r²SCAN predicts that Y6MgZn (I4/mmm) has a shear modulus G of 28.8 GPa, a Young's modulus E of 70.8 GPa, a Poisson's ratio ν of 0.23, a D_calc of 4.42 g cm⁻³, a bulk modulus of 43.5 GPa and a universal anisotropic index of 0.99.
r²SCAN predicts that ZrFeGe2 (Pbam) has an electron occupation of the 4p subshell per germanium atom of 2.9 and an occupied Ge 4p band center relative to the Fermi level of -3.61 eV.